Computed values

With r2SCAN, we obtain for the (130) facet of tetraboron carbide [Cmc2_1] an E_surf of 3.17 J/m².
Calculations on InGeSb [P63mc] with r²SCAN+rVV10 yield a magnetic moment per atom of 0.00 μB/atom.
Calculations on Mn2FeWO6 [P1] with r²SCAN+U+rVV10 yield a ρ_calc of 6.61 g/cc and a formation energy ΔEcp relative to the most competing phases of 30 meV/atom.
Calculations on V2SF4 [P4/nmm] with r²SCAN+U yield a maximum altermagnetic spin splitting of 0.04 eV, a mean altermagnetic band splitting of 0.006 eV and an energy by which the lowest altermagnetic ordering is favored over its best non-AM competitor of 0.0 meV per magnetic atom.
With derived from G₀W₀@HSE06, we obtain for Rb3S2F [P6_3/m] an Eg(G0W0) − Eg(HSE06) of 1.73 eV.
With r2SCAN, we obtain for Mg5SeS4 [I4/mmm] a ΔEf of -1.62 eV per atom.
With r2SCAN, we obtain for Co6NiPd [Fm-3m] a ΔEf of 0.04 eV per atom.
Calculations on RbTiTe2 [R-3m] (double counting: fixed, bands: pbesol, kelvin: 600) with PBEsol+DMFT at 600 K with a fixed double counting, paramagnetic yield a DMFT-calculated electronic gap of the paramagnet of 0.0 eV, a ratio of the DMFT effective mass to the band mass of 1.92, a DMFT electronic specific heat coefficient per formula unit of 29.0 mJ/(mol K²), a largest long-lived local moment along one axis in paramagnetic DMFT of 0.79 Bohr magnetons and a largest DMFT instantaneous on-site magnetic moment (z component) of 1.66 Bohr magnetons.